DFT results

ZnBe₃Te₄ (zinc beryllium telluride) [I-42m, no. 121]
functional: DD-RSH-CAM with spin-orbit coupling
calculated band gap: 2.7 eV

SrSn2O5 [Cmce]
functional: r²SCAN
calculated band gap: 2.1 eV